Calculated properties

When an In atom (bonded to 5 O; 3.95 Å from the defect) at an O vacancy holding one H (charge +1; as H on metal; the missing O was bonded to 2 Ga and 1 Zn; nearest metals Ga at 1.7 Å, Zn at 1.8 Å, Ga at 2.8 Å, Zn at 3.4 Å and Ga at 3.7 Å) in low-density a-InGaZnO₄ (ρ = 5.24 g/cm³) is calculated with r2SCAN (remark: not checked against measurements; a learned potential made the glass; the structure isn't a minimum in HSE06; includes a lasting rearrangement of the glass; without the cell's charged background, about 0.2 eV higher per unit of positive charge; with the core hole its sign may differ), the initial-state In 1s core-level binding energy shift relative to the In average in the defect-free film is -0.14 eV and the ΔEB(In 1s, initial state) with respect to the same site in the defect-free cell is -0.02 eV.